DFT results

Compound & System & Method & Remark & Energy required to detach a single atom from the cluster onto the bare surface as an isolated adatom [eV] \\
\hline
Pd_6 cluster on α-cristobalite SiO$_{2}$(101) with 4.9 single silanols per nm² & lowest form found, unreacted with the surface & r2SCAN+rVV10 & this method missed its lab check; may include a change of the surface itself; the program warned about an electronic state & 1.53 \\